DFT results

Compound, Space group, Theory, Density of states within about 0.4 eV of the Fermi level [states/eV per atom]
C54 titanium disilicide, No. 70, PBEsol, 0.353